GeNbSe in P4/nmm, No. 129 by r2SCAN+rVV10 → calculated Eg 0.00 eV
TiB3O6 in C2/c, No. 15 by HSE → calculated lowest direct bandgap 3.43 eV